reaction Sc(Me-amd)Cp2(g) + 3 Al(CH3)3(g) → Al3Sc(s) + 21/5 CpH(g) + 2 HCN(g) + 47/5 H2(g), Me-amd: N,N'-dimethylacetamidinate
functional: CCSD(T) with measured sublimation enthalpies and rev-vdW-DF2's formation energy of the solid
ΔH_298K for the reaction: 10.14 eV

the reaction W((CH3)3CN)2(N(CH3)2)2(g) + 12 H2O(g) → W(s) + 12 CO(g) + 27 H2(g) + 2 N2(g)
functional: ωB97M(2) with measured sublimation enthalpies
remark: the same calculation in ωB97M-V missed its lab check
ΔH_298K for the reaction: 19.01 eV

reaction MoF6(g) + 7 Si2Cl6(g) → MoSi2(s) + 21/2 SiCl4(g) + 3/2 SiF4(g)
functional: ωB97M-V with measured sublimation enthalpies and rev-vdW-DF2's formation energy of the solid
remark: this method missed its lab check
ΔH_298K for the reaction: -11.29 eV

the reaction Rh(CH2CHCH2)3(g) + 3/4 (CH3)3CNH2(g) → Rh(s) + 45/16 CH3C(CH2)CH3(g) + 3/4 HCN(g)
functional: ωB97M-V with measured sublimation enthalpies
remark: this method missed its lab check
ΔH_298K for the reaction: -1.58 eV

reaction Ti(N(CH3)2)4(g) + 4 SiH2I2(g) → TiSi2(s) + 2 SiI4(g) + 2 HN(CH3)2(g) + 2 CH3NCH2(g) + 4 H2(g)
functional: CCSD(T) with measured sublimation enthalpies and rev-vdW-DF2's formation energy of the solid
ΔH_298K for the reaction: 1.74 eV

reaction Ni(CH2CHCH2)2(g) → Ni(s) + 2 C2H2(g) + 2 CH3(g)
functional: ωB97M-V with measured sublimation enthalpies
remark: this method missed its lab check
ΔH_298K for the reaction: 5.30 eV

RuF5(g) + 5/6 Al(CH3)3(g) = Ru(s) + 5/6 AlF3(g) + 5/2 CH3F(g)
functional: CCSD(T) with measured sublimation enthalpies
ΔH_298K for the reaction: -7.96 eV

reaction Pt(acac)2(g) + 3/4 CH3CH(CH3)OH(g) → Pt(s) + 7/4 Hacac(g) + 3/4 CH3C(CH3)O(g) + 3/8 C2H4(g) + 1/2 CO(g), Hacac: acetylacetone (enol), acac: acetylacetonate
functional: ωB97M(2) with measured sublimation enthalpies
remark: the same calculation in ωB97M-V missed its lab check
ΔH_298K for the reaction: -0.46 eV

reaction Co(iPr-amd)2(g) + 12 O2(g) → Co(s) + 12 CO2(g) + 4 HCN(g) + 15 H2(g), iPr-amd: N,N'-diisopropylacetamidinate
functional: ωB97M(2) with measured sublimation enthalpies
remark: the same calculation in ωB97M-V missed its lab check
ΔH_298K for the reaction: -40.84 eV

the reaction Mo(C6H6)2(g) + 6 NH3(g) → Mo(s) + 6 HCN(g) + 6 CH4(g)
functional: ωB97M-V with measured sublimation enthalpies
remark: this method missed its lab check
ΔH_298K for the reaction: 3.06 eV

reaction 2 Ru(Me-amd)2(CO)2(g) + 3/2 Si2H6(g) → Ru2Si3(s) + 4 CH3NCCH2(g) + 4 HCN(g) + 4 CO(g) + 21/2 H2(g), Me-amd: N,N'-dimethylacetamidinate
functional: ωB97M-V with measured sublimation enthalpies and rev-vdW-DF2's formation energy of the solid
remark: this method missed its lab check
ΔH_298K for the reaction: 9.89 eV

reaction 2 Ni(CH2CHCH2)Cp(g) + 7 Al(CH3)3(g) + 17/2 H2(g) → Ni2Al3(s) + 2 Al(CH2CHCH2)(CH3)2(g) + 2 AlCp(g) + 17 CH4(g)
functional: ωB97M(2) with measured sublimation enthalpies and rev-vdW-DF2's formation energy of the solid
remark: the same calculation in ωB97M-V missed its lab check
ΔH_298K for the reaction: -10.02 eV